At the DFT-PBEsol level, C1 Sn3 Ti2 Zr3 (P6<sub>3</sub>/mcm) shows a volume of 18.2 Å³/atom.
According to DFT (r2SCAN), As2 La2 O3 Zr2 (I4/mmm) has a volume of 19.5 Å³/atom.